r²SCAN-D4//ωB97X-D3(BJ) run on unimolecular decomposition of SiHCl2Br(g) to SiCl2Br(g) and H(g) (remark: not checked against measurements) finished: bond strength (BDE, 0 K) = 3.62 eV
r²SCAN-D4//ωB97X-D3(BJ) run on the gas-phase dissociation tBuCOOH → tBu + HOCO, parent molecule: pivalic acid (remark: not checked against measurements) finished: bond strength (BDE, 0 K) = 3.46 eV